Computed values

When Ta on Al's site in wurtzite AlN (space group P63mc) (charge -1, spin 3/2, about Cs symmetry, nucleus: N with 4 Al at 1.85 to 1.91 Å, 3.53 Å from the atom with the most spin) is calculated with r²SCAN on HSE06 geometries (remark: sensitive to the k-mesh), the CQ(¹⁴N) is -0.26 MHz and the ∫(ρ↑ − ρ↓) dV over the atom's Voronoi cell is 0.079 electrons.